First-principles data

With r²SCAN+rVV10, we obtain for the reaction [C2H5O]* + HfI4 → I* + [C2H5O]HfI3 at a full inhibitor layer of ethanol (bound by EtOH → C2H5O* + ½ H2; 6.7 per nm²) on bare (110) face of tungsten (1.48 nm² cell) (remark: not checked against measurements; a lower path may exist; from a constrained structure, not a true saddle; the top may be a constrained point on the way into the layer) a transition-state level, with the zero of energy at the separated reactants of 0.53 eV.